Simulation summary

An O atom (bonded to 1 In and 2 Zn; to 1 In, 1 Ga and 1 Zn without the defect; 2.51 Å from the defect) at an O vacancy (charge +2; the missing O was bonded to 1 In and 3 Zn; nearest metals In at 2.2 Å, Zn at 2.3 Å, Zn at 2.4 Å, Zn at 2.5 Å and Ga at 3.6 Å) in InGaZnO$_{4}$ (amorphous, low density, 5.24 g/cm³) was studied in HSE06 on r2SCAN geometries (remark: such values missed their lab check; a learned potential made the glass; includes a lasting rearrangement of the glass), where its quadrupole coupling C_Q of ¹⁷O equals 6.72 MHz.